Simulation summary

HSE gives Cl on O's site in a stack of monoclinic ZrO2(010) between TiN(001) electrodes with 5.5 more O per nm² (2.1 Å from the electrode's outer plane at interface 1, at a site bonded to 1 Ti + 2 Zr, 9.2×10¹³ per cm²) (remark: one site in one model) a change in the electrode's Bader electron count caused by the defect of 0.40 and a Bader effective charge of the Cl atom (negative = electrons gained) of -0.69 e.